CrS (Cccm) by r2SCAN => maximum local magnetic moment 3.31 Bohr magnetons, spontaneous magnetization 0.00 T, energy gain of the FM state over the most stable alternative spin configuration -16 meV per magnetic atom; vs measured: CrS (C2/c): ordered moment 3.4 μB (for Cr, 77 K)
Sc₄PdAu₅ (P4/mmm) by r2SCAN => bulk modulus K 123 GPa
ordered W₀.₅Mo₀.₅O₃ (P2₁/c) by r²SCAN+U => ion-clamped dielectric constant 5.36, wavenumber of the softest optical phonon 38 cm-1, frequency of the highest optical mode at the Γ point (LO–TO splitting included) 1052 cm-1, largest principal refractive index 2.52, largest principal Born effective charge of Mo 9.89 e
CoGeTe (P21/c) by r²SCAN+rVV10 => net spin moment 0.00 Bohr magnetons per atom